Computed values

Formula & Symmetry & System & Functional & Remark & Result \\
\hline
cobalt (Co) & No. 194 & free-standing 0.93 nm diameter [10-10] nanowire, 28-atom repeat unit, axial transport at 300 K & RPBE on rescaled PBEsol geometries & not checked against measurements & ballistic conductance (Fermi level shifted by -0.2 eV) 6.45 G₀; ballistic conductance (Fermi level shifted by -0.1 eV) 7.43 G₀; ballistic conductance (Fermi level shifted by +0.1 eV) 7.75 G₀; ballistic conductance (Fermi level shifted by +0.2 eV) 7.89 G₀ \\
gas-phase dissociative ionization e⁻ + RuEt → Ru + C2H5⁺ + 2 e⁻ & - & - & r2SCAN-D4//ωB97X-D3(BJ) & not checked against measurements; a species has a lower, rearranged form; an atom's spin-orbit lowering may be too small & thermochemical threshold energy at 0 K 10.38 eV \\
InGaZnO$_{4}$ in a low-density amorphous state at 4.75 g/cm³ & - & Zn atom (neighbours O at 1.87, 1.94, 2.00 and 2.11 Å; nearest metal Ga at 2.88 Å), quenched structure 3, no defects & r2SCAN ΔSCF & not checked against measurements; a learned potential made the glass & core-level Zn 2p binding-energy shift (relative to its element's mean in the defect-free film) -0.03 eV \\
decomposition of surface-bound AlHCl to surface-bound AlCl and hydrogen adatom on Mo(110) & - & - & RPBE//rev-vdW-DF2 & this method puts whole depositions too far uphill & reaction energy (each species adsorbed separately) -0.19 eV \\